Calculations on a shorted capacitor of wurtzite Al0.67Sc0.33N (0001) between Ti-ended TiN(111) electrodes (8 cation planes thick, ordered alloy with zigzag chains of the rarer cation, rock-salt TiN strained to fit the film, abrupt single-domain model, polarized from bottom to top, with one N vacancy in the outermost layer at the top interface, one per 55 Å², neutral cell, planes counted from the interface that the polarization points away from) with r²SCAN+rVV10 (remark: not checked against measurements; the electrode is strained by up to 5.6%) yield an out-of-plane polar cation–anion displacement in cation layer 7 of 0.51 angstrom and an out-of-plane polar cation–anion displacement in cation layer 8 of 0.63 angstrom.
With r²SCAN+rVV10, we obtain for a short-circuited Pt(111)/wurtzite Al0.67Sc0.33N(0001)/Pt(111) capacitor (8 cation planes thick, ordered alloy with zigzag chains of the rarer cation, fcc Pt strained to fit the film, abrupt single-domain model, polarized from bottom to top, with one added H atom in the top electrode, one per 55 Å², neutral cell, planes counted from the interface that the polarization points away from) (remark: not checked against measurements) an out-of-plane polar cation–anion displacement in cation layer 7 of 0.51 angstrom and an out-of-plane polar cation–anion displacement in cation layer 8 of 0.56 angstrom.
Calculations on a shorted capacitor of polar (Pca21) HfO2 (001) between Mo(110) electrodes (8 cation planes thick, bcc Mo strained to fit the film, abrupt single-domain model, polarization counted from cubic fluorite, with 1/2 O added and 1/2 H added for each outermost cation at its top interface, polarized away from the top interface, planes counted from the interface that the polarization points away from) with r²SCAN+rVV10 (remark: not checked against measurements) yield an out-of-plane polar cation–anion displacement in cation layer 7 of 0.31 angstrom.